First-principles data

1. the gas-phase ligand exchange Ir(EtCp)(cod) + Al(CH3)3 → Ir(CH3)(cod) + Al(EtCp)(CH3)2, cod: 1,5-cyclooctadiene: r2SCAN-D4//ωB97X-D3(BJ) (remark: not checked against measurements) enthalpy change from reactants to products at 298 K 162.3 kJ mol⁻¹
2. gas-phase reaction Al(iPr-amd)Cl2 → Al(CH3)Cl2 + CH3CH(CH3)NC(CH3)NCHCH3, iPr-amd: N,N'-diisopropylacetamidinate: r2SCAN-D4//PBE0-D3(BJ) (remark: not checked against measurements) molar enthalpy of reaction at 298 K 288.0 kJ mol⁻¹
3. homogeneous gas reaction in which RuF5 and Al(CH3)3 swap ligands to yield Ru(CH3)F4 and Al(CH3)2F: PBE0-D3(BJ)//ωB97X-D3(BJ) (remark: not checked against measurements) enthalpy change from reactants to products at 298 K -287.8 kJ mol⁻¹
4. gas-phase reaction Hf(MeCp)2Me(OMe) + H2O → Hf(MeCp)Me(OH)(OMe) + MeCpH: ωB97M(2)//PBE0-D3(BJ) (remark: not checked against measurements) reaction enthalpy change, ΔH_rxn (298 K) 24.8 kJ mol⁻¹
5. the gas-phase reaction SeF2 + H2O → SeF(OH) + HF: PBE0-D3(BJ) (remark: not checked against measurements) reaction enthalpy change, ΔH_rxn (298 K) -19.3 kJ mol⁻¹, reaction entropy at a temperature of 298 K and a pressure of 1 bar -1 J/(mol K)
6. gas-phase reaction Al(CH3CH(CH2)CH3)2I → Al(CH3CH(CH2)CH3)2 + I: rev-vdW-DF2//PBE0-D3(BJ) (remark: not checked against measurements) molar enthalpy of reaction at 298 K 348.8 kJ mol⁻¹
7. homogeneous gas reaction in which SiH(CH3)3 and SiH2Cl2 swap ligands to yield SiCl(CH3)3 and SiH3Cl: ωB97M-V//ωB97X-D3(BJ) (remark: not checked against measurements) enthalpy change from reactants to products at 298 K -21.4 kJ mol⁻¹, reaction free energy ΔG at 100 °C and 1 bar -19.5 kJ mol⁻¹, reaction free energy ΔG at 200 °C and 1 bar -19.0 kJ mol⁻¹, reaction free energy ΔG at 300 °C and 1 bar -18.5 kJ mol⁻¹, reaction free energy ΔG at 400 °C and 1 bar -18.1 kJ mol⁻¹
8. gas-phase reaction Hf(N(CH3)2)3Cp → HfH(N(CH3)2)2Cp + CH3NCH2: r2SCAN+rVV10//PBE0-D3(BJ) (remark: not checked against measurements) molar enthalpy of reaction at 298 K 187.0 kJ mol⁻¹
9. the gas-phase reaction MoOCl4 + SiF(OSiH3)3 → MoOCl3F + SiCl(OSiH3)3, second reactant: a molecular model of a fluoride; surface modeled: silica: PW6B95-D3(BJ)//ωB97X-D3(BJ) (remark: not checked against measurements) enthalpy change from reactants to products at 298 K 43.9 kJ mol⁻¹
10. O-atom transfer MoO2Br2(g) + CO(g) → MoOBr2(g) + CO2(g): CCSD(T)//ωB97X-D3(BJ) (remark: the same calculation in ωB97M-V missed its lab check on transition metals' reaction enthalpies) enthalpy change from reactants to products at 298 K 69.0 kJ mol⁻¹
11. the gas-phase reaction Bi(NEtMe)3 + NH3 → Bi(NH2)(NEtMe)2 + HNEtMe: ωB97M-V//PBE0-D3(BJ) (remark: not checked against measurements) reaction enthalpy change, ΔH_rxn (298 K) 4.9 kJ mol⁻¹, G(products) − G(reactants) at 298 K and 1 bar -7 kJ mol⁻¹, G(products) − G(reactants) at 500 K and 1 bar -17 kJ mol⁻¹, G(products) − G(reactants) at 700 K and 1 bar -27 kJ mol⁻¹
12. homogeneous gas reaction in which IrF6 and TiCl4 swap ligands to yield IrClF5 and TiCl3F: ωB97M-V//ωB97X-D3(BJ) (remark: not checked against measurements; strong spin-orbit coupling is left out) enthalpy change from reactants to products at 298 K -57.1 kJ mol⁻¹, reaction free energy ΔG at 100 °C and 1 bar -67.7 kJ mol⁻¹, reaction free energy ΔG at 200 °C and 1 bar -70.7 kJ mol⁻¹, reaction free energy ΔG at 300 °C and 1 bar -73.7 kJ mol⁻¹, reaction free energy ΔG at 400 °C and 1 bar -76.7 kJ mol⁻¹
13. the gas-phase abstraction NbBr5 + SiCl3 → NbBr4 + SiBrCl3: r2SCAN-D4//ωB97X-D3(BJ) (remark: the same calculation in ωB97M-V missed its lab check on transition metals' reaction enthalpies) enthalpy change from reactants to products at 298 K -141.5 kJ mol⁻¹
14. Pt(CH3)2(CO) + SiH4 → PtH(SiH3)(CH3)2(CO) (gas phase, oxidative addition): r2SCAN-D4//ωB97X-D3(BJ) (remark: the same calculation in ωB97M-V missed its lab check on transition metals' reaction enthalpies; the bond is only partly broken in the product) enthalpy change from reactants to products at 298 K -83.4 kJ mol⁻¹
15. O-atom transfer MoO3(g) + CO(g) → MoO2(g) + CO2(g): ωB97M-V//ωB97X-D3(BJ) (remark: this method missed its lab check on transition metals' reaction enthalpies) enthalpy change from reactants to products at 298 K 22.5 kJ mol⁻¹, reaction free energy ΔG at 100 °C and 1 bar 19.6 kJ mol⁻¹, reaction free energy ΔG at 200 °C and 1 bar 19.0 kJ mol⁻¹, reaction free energy ΔG at 300 °C and 1 bar 18.5 kJ mol⁻¹, reaction free energy ΔG at 400 °C and 1 bar 18.1 kJ mol⁻¹
16. the gas-phase reaction vtms → Si(CH3)2(CHCH2) + CH3, vtms: vinyltrimethylsilane, SiC5H12: optB88-vdW//PBE0-D3(BJ) molar enthalpy of reaction at 298 K 354.9 kJ mol⁻¹
17. gas-phase reaction ZrF4 + H2S → ZrF3(SH) + HF: r2SCAN-D4//PBE0-D3(BJ) (remark: not checked against measurements) reaction enthalpy change, ΔH_rxn (298 K) 93.3 kJ mol⁻¹
18. the gas-phase silylation SiH2I2 + Si2H6 → SiH3SiH2I + SiH3I: ωB97M-V//ωB97X-D3(BJ) (remark: not checked against measurements) enthalpy change from reactants to products at 298 K -3.3 kJ mol⁻¹, reaction free energy ΔG at 100 °C and 1 bar -7.5 kJ mol⁻¹, reaction free energy ΔG at 200 °C and 1 bar -8.6 kJ mol⁻¹, reaction free energy ΔG at 300 °C and 1 bar -9.6 kJ mol⁻¹, reaction free energy ΔG at 400 °C and 1 bar -10.6 kJ mol⁻¹
19. the gas-phase reaction CH3CH(CH3)NCH2 → CH3CHCH2 + CH2NH: optB88-vdW//PBE0-D3(BJ) (remark: not checked against measurements) molar enthalpy of reaction at 298 K 89.7 kJ mol⁻¹
20. Rh(CH2CHCH2)(CO)2 + NH3 → RhH(CH2CHCH2)(NH2)(CO)2 (gas phase, oxidative addition): CCSD(T)//ωB97X-D3(BJ) (remark: the same calculation in ωB97M-V missed its lab check on transition metals' reaction enthalpies; a species has a lower, rearranged form) enthalpy change from reactants to products at 298 K 114.6 kJ mol⁻¹
21. gas-phase reaction Si(OCH3)3(CH2CH2CH3) + Si(OH)3(Si(OH)3) → Si(OCH3)2(Si(OH)3)(CH2CH2CH3) + Si(OH)3(OCH3), second reactant: a molecular model of an oxygen vacancy, which is an Si-Si bond; surface modeled: silica: r2SCAN-D4//ωB97X-D3(BJ) (remark: not checked against measurements) enthalpy change from reactants to products at 298 K -1.2 kJ mol⁻¹
22. gas-phase reaction CH3CCC(CH3)O → CH3CCCO + CH3: ωB97M(2)//PBE0-D3(BJ) molar enthalpy of reaction at 298 K 366.1 kJ mol⁻¹
23. gas-phase reaction Zr(NMe2)3(O2CH) → ZrH(NMe2)3 + CO2: CCSD(T)//PBE0-D3(BJ) (remark: not checked against measurements) reaction enthalpy change, ΔH_rxn (298 K) 185.7 kJ mol⁻¹
24. gas-phase abstraction pathway from SiHCl3 + NH2 to SiCl3 + NH3: CCSD(T)//ωB97X-D3(BJ) enthalpy change from reactants to products at 298 K -57.8 kJ mol⁻¹